{"compound": "normal spinel magnesium indate", "method": "r²SCAN", "mass density [g/cm3]": 5.902, "mean NN distance [Å]": 2.074, "lattice parameter a [Å]": 8.944, "mean bond length at the Mg site for 4-fold coordination [Å]": 2.031, "measured": "a = 8.81 Å (spinel, inverse spinel)"}
{"compound": "RbK2ScCl6", "space_group": "R-3", "method": "HSE06", "mass density [g/cm3]": 2.132, "mean NN distance [Å]": 2.709, "lattice parameter a [Å]": 7.872, "c [Å]": 18.35, "mean bond length at the K site for 6-fold coordination [Å]": 3.212, "mean bond length at the Rb site for 6-fold coordination [Å]": 3.268}
{"compound": "PbSi8C", "space_group": "R3m", "method": "r²SCAN", "mass density [g/cm3]": 3.733, "mean NN distance [Å]": 2.260, "lattice parameter a [Å]": 3.800, "c [Å]": 47.37, "⟨dNN⟩ (Pb site, 4-fold coordination) [Å]": 2.566}
{"compound": "ordered LuW0.5Mo0.5", "space_group": "P4mm", "method": "r²SCAN", "mass density [g/cm3]": 12.21, "mean NN distance [Å]": 2.836, "lattice parameter a [Å]": 3.273, "c [Å]": 7.996, "⟨dNN⟩ (Lu site, 13-fold coordination) [Å]": 3.308}
{"compound": "Na2TlInI4", "space_group": "P2/m", "method": "r²SCAN", "mass density [g/cm3]": 4.704, "mean NN distance [Å]": 3.319, "lattice parameter a [Å]": 8.164, "unit-cell parameter b [Å]": 4.715, "c [Å]": 8.454, "interaxial angle β in the conventional cell [degrees]": 108.8}
{"compound": "pyrochlore Lu2V2O7", "space_group": "Fd-3m", "system": "uniaxial strain ε = +2.4% along [110]", "method": "r²SCAN", "mass density [g/cm3]": 7.653, "mean NN distance [Å]": 1.984, "d_min(V–first shell) [Å]": 1.903, "maximum distance from V to its first-shell neighbors [Å]": 1.969, "avg. transverse strain εT [%]": -0.731}
{"compound": "ZrNi3Si2", "space_group": "P6/mmm", "method": "PBEsol", "mass density [g/cm3]": 7.019, "mean NN distance [Å]": 2.395, "lattice parameter a [Å]": 4.946, "c [Å]": 3.613, "⟨dNN⟩ (Ni site, 8-fold coordination) [Å]": 2.388}
{"compound": "NaRhBr6", "space_group": "R-3", "method": "r²SCAN", "mass density [g/cm3]": 4.553, "mean NN distance [Å]": 2.531, "lattice parameter a [Å]": 6.709, "average first-shell bond length around the Br site [Å]": 2.469}